Compound & System & Functional & Remark & Result \\
\hline
Be in bcc Mo at the Σ = 3 symmetric tilt boundary, GB plane (112), rotation axis [1-10] & Γ = 1/0.73 atoms/nm² & r²SCAN & only its sign was checked against measurements & Rice-Wang ΔW_sep per solute, no solute migration to a better surface site after cleavage (< 0 embrittling) -0.78 eV; ΔW_sep per unit area, no solute redistribution after cleavage -0.17 J m-2 \\
Pt segregated at the Σ3 (112)[1-10] symmetric tilt grain boundary in fcc Cu & Γ = 1/0.63 atoms/nm² & RPBE & only its sign in r2SCAN was checked against measurements & Rice-Wang ΔW_sep per solute, no solute migration to a better surface site after cleavage (< 0 embrittling) 0.09 eV \\
Nb at the (11-22)[1-100] symmetric tilt grain boundary in hcp Ru & one solute atom per 0.95 nm² & r²SCAN & only its sign was checked against measurements; the host has moments that may be an artifact & solute-induced change in the work of separation per solute atom in the Rice-Wang model, lowest-energy site on either fracture surface (negative = embrittling) -0.10 eV; change in work of separation per unit area (solute at its most stable site on either fracture surface) -0.02 J m-2 \\
Sn at the coincidence interface of Rh(111) with Si-terminated 3C-SiC(111) & one solute atom per 0.75 nm², matched at 4:3 surface cells, rotated by 30°, SiC strained by 0.7% and 0.7% & r²SCAN & this method missed its lab check; an idealized interface, with no sites tried inside the SiC; the conductor would break within itself first & effect of solute on work of separation, per solute atom, Rice-Wang (positive = cohesion-enhancing, negative = embrittling), Rh-side fracture surface carrying the solute -1.27 eV; change in work of separation per area for cleavage that leaves the solute on rhodium -0.27 J m-2 \\